amorphous InGaZnO4, O atom (bonded to 1 In and 2 Zn; 2.98 Å from the defect) at interstitial H (charge -1; as a hydroxyl; nearest metals Zn at 2.5 Å, Zn at 2.5 Å, Ga at 2.7 Å, In at 2.9 Å and Ga at 3.0 Å)
functional: r2SCAN
remark: not checked against measurements; a learned potential made the glass; it may ionize in a larger cell; metals trap two of the electrons, and in HSE06 such forms are almost never as stable as charge +1; without the cell's charged background, about 0.2 eV higher per unit of positive charge; with the core hole its sign may differ
initial-state O 1s core-level binding energy shift relative to the O average in the defect-free film: -0.92 eV
O 1s BE shift (initial state only, same atom, defective minus pristine): -0.26 eV

amorphous SiO2 film surface with an areal OH density of 4.1/nm², reaction Mo(cht)(CO)3 → Mo(cht)(CO)2* + CO (Mo(cht)(CO)3 = tricarbonyl(cycloheptatriene)molybdenum) at a full inhibitor layer of butylphosphonic acid (bound by BuPO3H2 + OH* → PC4H10O3* + H2O; 3.4 per nm²), less one molecule per cell,, 1.45 nm² cell
functional: ωB97M-V//r2SCAN+rVV10
remark: not checked against measurements; a spectator ligand has slipped on or left its metal; one patch of a glass that a learned potential made; the slab has a lower form
ΔE, separated reactants → adsorbed products: 0.95 eV
reaction energy including product desorption, relative to the separated reactants: 1.11 eV

(2×1) reconstruction of clean Si(001), band of the bend of SiH bonded to Ge and two Si (2 modes per cell) at the reacting site after the step Si2H6(g) → Si2H5* + H* (at the two atoms of one dimer (bare Si and bare Ge)), 2.4 nm² cell
functional: r2SCAN+rVV10
remark: the product may have lower forms
ω_harm (intensity-weighted mean): 619 1/cm
harmonic frequency of the deuterated isotopologue (D replacing H): 460 1/cm

clean copper (111) surface, reaction thiophene → C4H4S* (with its ring open), 0.88 nm² cell
functional: rev-vdW-DF2//r2SCAN+rVV10
remark: not checked against measurements
ΔE, separated reactants → adsorbed products: -0.33 eV

F⁻-mediated splitting of GeH(SiH3)F-SiH3 (SiGe model cluster) at its Ge–Si bond under aqueous conditions, 3 further explicit waters, etchant at 1 mol/L, associative path
functional: r2SCAN-D4/SMD//B3LYP-D4
remark: this method missed its lab check; the change with temperature is unreliable; ωB97M-V's barriers for Ge and SiGe are far above those from measured etch rates
log10 of the Eyring rate constant per bond (s⁻¹) at 80 °C and 1 M etchant: -9.7

reaction GeCl(OH)(g) + e⁻ → Ge(OH)⁺(g) + Cl(g) + 2e⁻
functional: CCSD(T)//ωB97X-D3(BJ)
remark: not checked against measurements
thermochemical threshold E_th(0 K): 11.12 eV

interstitial H in amorphous In-Ga-Zn oxide (In:Ga:Zn = 2:1:2), mean over sites
functional: HSE06
remark: a learned potential made the glass; not checked against measurements; in r2SCAN it would probably ionise first at some sites
lowest saddle-point energy relative to the initial site for one H hop between metals, q = -1: 0.88 eV

gas-phase reaction AuMe(NCMe) → AuMe + MeCN, NCMe: acetonitrile
functional: ωB97M(2)//PBE0-D3(BJ)
remark: this method missed its lab check
bond dissociation energy at 298 K (as an enthalpy): 113.0 kJ/mol

Cu2O(100) model of the Cu native oxide, with 5.6 bridging OH sites per nm², reaction Mo(cht)(CO)3 → C10H7MoO3* + H* (by C-H scission; Mo(cht)(CO)3 = tricarbonyl(cycloheptatriene)molybdenum), 1.43 nm² cell
functional: HSE06-D3(BJ)//r2SCAN+rVV10
remark: not checked against measurements
ΔE, separated reactants → adsorbed products: 0.29 eV

hydroxylated monoclinic ZrO2(-111), with 4.5 bridging OH per nm², reaction O-H* + HfCl4 → O-HfCl3* + HCl at a full inhibitor layer of butanethiol (bound by BuSH + OH* → C4H9S* + H2O; 3.0 per nm²), less one molecule per cell,, 1.33 nm² cell
functional: HSE06-D3(BJ)//r2SCAN+rVV10
remark: not checked against measurements
reaction energy including product desorption, relative to the separated reactants: -1.77 eV

monoclinic (P21/c) Hf0.5Zr0.5O2 with Mg on 3.12% of the cation sites and compensating vacancies on 1.56% of the O sites, stress-free, one quasi-random Zr16Hf15MgO63 cell
functional: PBEsol
remark: not checked against measurements
smallest of the three pseudocubic lattice parameters: 5.119 angstrom
median of the three pseudocubic lattice parameters: 5.183 angstrom
longest pseudocubic lattice constant: 5.286 angstrom

free-standing HfO2 slab (parent phase: polar orthorhombic Pca21, orientation: (111), cation layers: 5), polar axis c, bare
functional: r2SCAN+rVV10
remark: not checked against measurements; includes the effect of the field from its faces' net charge
excess stress per surface in the direction of the 7.11 Å cell edge (positive values tensile): 3.13 N/m
surface excess stress per side of the slab, at right angles to the 7.11 Å cell axis (negative if compressive): 3.07 N/m
abs. excess shear stress (per face, along the 7.11 Å cell axis): 0.13 N/m

acetic acid molecule adsorbed on the bare (10-10) surface of GaN, coverage 1.01 per nm², intact
functional: ωB97M-V//r2SCAN+rVV10
remark: not checked against measurements; at best metastable, as a reacted form is lower in r2SCAN+rVV10
binding energy to the surface (negative if bound): -1.72 eV

3C-GaP, point defect v_{Ga}, charge -2, spin 1/2, about C3v symmetry, nucleus: Ga with 4 P at 2.33 to 2.40 Å, 5.8 Å from the atom with the most spin, mean of 3 alike
functional: HSE06
remark: the isotropic part lacks core polarization
A_iso(⁶⁹Ga): 30.4 MHz
⁶⁹Ga anisotropic hyperfine parameter b (A∥ = a + 2b): 3.60 MHz

Sn-doped wurtzite ZnO with Sn on 4.17% of cation sites and charge-compensating vacancies on 4.17% of cation sites, stress-free, one quasi-random Zn44Sn2O48 cell
functional: HSE06
remark: not checked against measurements
k_t^2: 20.0 %

amorphous-phase Ga2O3, O atom (bonded to 3 Ga; 2.50 Å from the defect) at an O vacancy holding two H (charge 0; as two H on metals; the missing O was bonded to 3 Ga; nearest metals Ga at 1.7 Å, Ga at 1.9 Å, Ga at 2.1 Å, Ga at 2.9 Å and Ga at 3.2 Å)
functional: HSE06 on r2SCAN geometries
remark: such values missed their lab check; a learned potential made the glass
electric quadrupole coupling constant C_Q of the O-17 nucleus: 5.79 MHz